a-HfO2 (6.7 OH/nm²), inhibitor layer of (diethylamino)trimethylsilane (bound by SiMe3(NEt2) + H* → SiC3H9* + C4H11N), 1.19 nm² cell by HSE06-D3(BJ)//r2SCAN+rVV10 (remark: r2SCAN+rVV10 missed its lab check on layers' densities and losses; one patch of a glass that a learned potential made) -> ΔE per molecule added, θ = 0 → 0.8 nm⁻² -1.12 eV, ΔE per molecule added, θ = 0.8 → 1.7 nm⁻² -1.26 eV, ΔE per molecule added, θ = 1.7 → 2.5 nm⁻² -0.91 eV, ΔE per molecule added, θ = 2.5 → 3.3 nm⁻² -0.63 eV
layer of adsorbed C6H6 on silicon-terminated Mo3Si (110), 2.03 nm² cell by rev-vdW-DF2 -> work function at a coverage of 2.0 per nm² 4.21 eV, adsorbate Bader charge, averaged over the adlayer, at 2.0 adsorbates/nm² -0.01 e, work function at a coverage of 2.5 per nm² 4.14 eV, adsorbate Bader charge, averaged over the adlayer, at 2.5 adsorbates/nm² -0.01 e, work function at a coverage of 3.0 per nm² 4.12 eV, adsorbate Bader charge, averaged over the adlayer, at 3.0 adsorbates/nm² -0.02 e